{"compound": "monoclinic YScIn2N4", "space_group": "P2/m", "method": "WC", "remark": "doubtful", "hole mass (harmonic mean over directions) [m_e]": 0.419}
{"compound": "triclinic Mg4Cd2TeSe5", "space_group": "P1", "method": "DFT-LDA", "hole mass (harmonic mean over directions) [m_e]": 0.396, "energy of mixing from Mg2CdTe3 and Mg2CdSe3 in the Cc structure [meV/atom]": 8.775}
{"compound": "orthorhombic B5N3PAs", "space_group": "Imm2", "method": "GFN1-xTB (tight binding)", "remark": "doubtful", "hole mass (harmonic mean over directions) [m_e]": 0.432}
{"compound": "Rb2SrOsO6", "space_group": "Fm-3m", "method": "hybrid DFT (HSE06)", "remark": "doubtful", "hole mass (harmonic mean over directions) [m_e]": 2.911}